r²SCAN gives LiCu3Si in R3m a net magnetic moment of 0.00 μB per atom.

r²SCAN+rVV10 gives pyrite-type MgSe2 in Pa-3 a calculated band gap of 2.05 eV.

r²SCAN+rVV10 predicts that Zn5Te4Se in P3m1 has a volume of 27.0 Å³ per atom.

r²SCAN gives ZnPdZr6 in Pm-3 a formation energy of -0.20 eV per atom.